Calculated properties

a-InGaZnO₄, Zn atom (neighbours O at 1.91, 1.98 and 2.01 Å; H at 1.74 Å; nearest metal Ga at 2.91 Å; 1.74 Å from the defect) at an O vacancy holding two H (charge +2; as one H on metal and a hydroxyl; the missing O was bonded to 2 In, 1 Ga and 1 Zn; nearest metals In at 2.0 Å, Zn at 2.1 Å, Ga at 2.3 Å, In at 2.8 Å and Zn at 3.2 Å) | LAK on r2SCAN geometries (remark: such values missed their lab check; a learned potential made the glass; the sign means little, as η is near 1) | quadrupole coupling C_Q of ⁶⁷Zn -17.5 MHz | field-gradient asymmetry η 0.92